First-principles data

MgScIr$_{2}$Ga$_{2}$ (space group P$\bar{3}$m1, No. 164), (11$\bar{2}$0) surface plane, 8.7 Å film / DFT (r2SCAN) / surface energy σ: 1.68 J/m^2
CsNaPo (space group P4/nmm, No. 129), (100) surface plane, 10.7 Å film / HSEsol (remark: doubtful: it includes the strain energy of another functional's geometry) / surface energy σ: 0.25 J/m^2
Ba$_{3}$Pd$_{2}$Ga$_{2}$ (space group Immm, No. 71), (100) surface plane, 8.7 Å film / DFT (r2SCAN) / surface energy σ: 0.61 J/m^2
Cu$_{2}$HgGeSTe$_{3}$ (space group Cm, No. 8), (010) surface plane, 4.2 Å film / DFT (r2SCAN) / surface energy σ: 0.34 J/m^2
Y$_{5}$RhAu$_{4}$ (space group P4/mmm, No. 123), (110) surface plane, 10.0 Å film / vdW-DF (remark: doubtful: it includes the strain energy of another functional's geometry) / surface energy σ: 1.15 J/m^2
Sr$_{2}$YSbO$_{6}$ (space group R$\bar{3}$, No. 148), (11$\bar{2}$0) surface plane, 11.7 Å film / vdW-DF2 (remark: doubtful: it includes the strain energy of another functional's geometry) / surface energy σ: 1.20 J/m^2
YFeCrSi$_{2}$ (space group I$\bar{4}$m2, No. 119), (100) surface plane, 5.8 Å film / DFT (PBEsol) / surface energy σ: 2.25 J/m^2
ZrRhCuSi2 (space group I-4m2), (100) surface, 3.7 Å film / hybrid DFT (HSE06) (remark: doubtful: it includes the strain energy of another functional's geometry) / surface energy σ: 2.12 J/m^2